[HSE06 on r²SCAN geometries] cubic indium arsenide InAs in F4̄3m, cubic, 1/6[112̄](111) slip, glide set, 3% compressive strain normal to the slip plane, including the work done against the constant normal stress (remark: not checked against measurements; the cell has little or no gap): γ_us (normal relaxation only) = 1159 mJ/m², generalised stacking fault energy at complete slip, with relaxation restricted to the normal direction = 37.4 mJ/m²
[r²SCAN ΔSCF] a-In–Ga–Zn–O with cation ratio In:Ga:Zn = 2:1:2, In atom (neighbours O at 2.10, 2.19, 2.22, 2.27 and 2.28 Å; H at 1.89 Å; nearest metal In at 3.24 Å; 1.89 Å from the defect) at an O vacancy holding two H (charge 0; as two H on metals; the missing O was bonded to 2 In and 2 Zn; nearest metals In at 2.2 Å, In at 2.2 Å, Zn at 2.6 Å, Zn at 3.1 Å and In at 3.7 Å) (remark: not checked against measurements; a learned potential made the glass): indium 3d core-level binding energy minus its mean value in the film without defects = -0.08 eV
[PBEsol ΔSCF on r²SCAN+rVV10 geometries] surface of dried amorphous SiO₂, with exposed Si atoms under strain and 1.4 free OH per square nanometre, Si atom (in C6H16NSi; bonded to 2 H and N, and to O of the surface) of reacted SiH3(NiPr2) (split into C6H16NSi (on O) and H (on Si)), areal coverage of 0.69 per square nanometer (remark: not checked against measurements; one small patch, and a learned potential made the glass; the surface is metastable, as it has a lower form; other products may be lower): Si 2p3/2 core-level shift with respect to gaseous SiH₃(NiPr₂) (its Si bound to 3 H and N) = 0.35 eV
[CCSD(T)//ωB97X-D3(BJ)] gas-phase dissociation PH(iPr) → P(iPr) + H (remark: not checked against measurements): ΔE_diss(0 K) = 3.20 eV
[r²SCAN+rVV10] amorphous Al2O3 with 7.2 OH per nm², H2 adsorbed on a full inhibitor layer of ethanethiol (bound by EtSH + OH* → C2H5S* + H2O; 4.5 per nm²), 1.11 nm² cell (remark: one patch of a glass that a learned potential made; the slab has a lower form): change in the cell's dipole moment on adsorption (positive if its positive end points outward) = -0.03 e Å, ΔE_ZPE of adsorption = 0.05 eV, ΔS_ads (harmonic, 250 °C, 1 bar) = -72 J/(mol K)
[harmonic transition-state theory on rev-vdW-DF2] the reaction SiI3N(CH3)2* → N(CH3)2* + SiI3* on Si-terminated Mo3Si(110) (remark: this method missed its lab check on barriers): common logarithm of the rate constant of the back reaction in s⁻¹ per site, at 300 °C and unit coverages = -0.4, common logarithm of the reaction probability per molecule striking the surface from the gas at 300 °C = 0.0
[DFT-PBEsol] Nb, Fᵢ diffusion, path: the lowest for long-range travel (remark: an unconfirmed saddle): migration energy ΔE_m = 0.50 eV
[DFT-HSE06] Si dangling bond (backed by two O and one Si) with added OH near the interface of SiO2 on Si(110), 1.4 Å into the a-SiO₂ from interface 1 (remark: one site in one model; the site was built around H, so may be tight; a lower structure may be missing; not checked against measurements): E_B vs. free OH radical, positive if bound, constant charge 0 = 5.39 eV, binding energy (positive if bound) relative to a free OH radical (Fermi level at the VBM of Si) = 4.77 eV, binding energy (positive if bound) relative to a free OH radical (Fermi level at mid-gap of Si) = 5.33 eV, binding energy (positive if bound) relative to a free OH radical (Fermi level at the CBM of Si) = 5.39 eV
[r²SCAN-D4//PBE0-D3(BJ)] gas-phase reaction ZnCl(Me-amd) → Zn(Me-amd) + Cl, Me-amd: N,N'-dimethylacetamidinato: bond dissociation enthalpy at 298 K = 450.4 kJ mol⁻¹
[DD-PBE0 on HSE06 geometries] Si, complex of a substitutional Au dopant and a substitutional C dopant (Au_{Si}–C_{Si}), charge state -1, S = 1, approximately C_3v symmetry: net unpaired spin on all gold atoms combined = 0.36 electrons, net unpaired spin on all carbon atoms combined = 0.03 electrons, net unpaired spin on all silicon atoms combined = 1.61 electrons
[HSE06+rVV10 on r²SCAN+rVV10 geometries] single Na atom on unsupported 1H-phase WS₂ monolayer with one W atom removed (remark: the same calculation in r2SCAN+rVV10 missed its lab check): adsorption energy at the most stable site, relative to the isolated atom (positive = bound) = 3.11 eV, energy of the transition state for crossing the sheet, with the free atom as zero = -2.14 eV, energy at the most stable site relative to an adatom on the pristine sheet = -2.15 eV, transition-state energy for passing through the sheet, relative to an adatom on the pristine sheet = -1.18 eV
[DFT-r2SCAN] a-In–Ga–Zn–O with cation ratio In:Ga:Zn = 4:2:3, O atom (bonded to 2 In and 2 Zn; 2.92 Å from the defect) at an O vacancy holding one H (charge +1; as H on metal; the missing O was bonded to 3 In and 1 Zn; nearest metals In at 2.1 Å, In at 2.3 Å, Zn at 2.4 Å, In at 2.7 Å and Zn at 3.1 Å) (remark: such values missed their lab check; a learned potential made the glass): ¹⁷O quadrupole coupling constant (C_Q) = -3.45 MHz, quadrupolar asymmetry = 0.51
[rev-vdW-DF2] 5-layer stack of MoS2 in AbA BcB CaC BcB AbA stacking, sites labeled bottom to top, uppercase for anions and lowercase for cations (remark: not checked against measurements): Δz between the facing atomic planes of layers 1 and 2 (bottom layer = 1) = 3.018 Å, Δz between the facing atomic planes of layers 2 and 3 (bottom layer = 1) = 3.017 Å, Δz between the facing atomic planes of layers 3 and 4 (bottom layer = 1) = 3.017 Å, Δz between the facing atomic planes of layers 4 and 5 (bottom layer = 1) = 3.018 Å
[LAK on r²SCAN geometries] a-In–Ga–Zn–O with cation ratio In:Ga:Zn = 2:1:3, Zn atom (bonded to 4 O; 2.68 Å from the defect) at interstitial H (charge +1; as a hydroxyl; nearest metals Zn at 2.5 Å, Zn at 2.5 Å, In at 2.7 Å, Zn at 2.7 Å and In at 3.0 Å) (remark: such values missed their lab check; a learned potential made the glass): ⁶⁷Zn NQCC (C_Q) = -13.8 MHz
[a mean-field microkinetic model on r²SCAN+rVV10//rev-vdW-DF2 (worse than guessing on published processes)] thermal ALD of CuAl2 on Al-terminated θ-CuAl2(001) from Cu(P(CH3)3)(acac), then Al(CH3)3, then H2, doses: 10 Pa for 2 s then 100 Pa for 10 s then 100 Pa for 10 s, with 5 s purges, acac: acetylacetonate (remark: this model missed its lab check; the precursor already loosens a ligand as it lands; the model has no sink for the precursor's carbon, so any that stays limits growth; saturation is unsure, as dense layers rebuild the surface; the cycles deposit an excess of the co-reactant's metal, off the film's composition, with solid Al2O3 favoured; the co-reactant alone keeps depositing its own metal): net GPC (Al, 400 °C) = 69 atoms/nm², net GPC (Cu, 400 °C) = 0.37 atoms/nm²
[ωB97M-V//ωB97X-D3(BJ)] gaseous Mo(allyl)⁺, cation of: (allyl)molybdenum: ground-state multiplicity = 5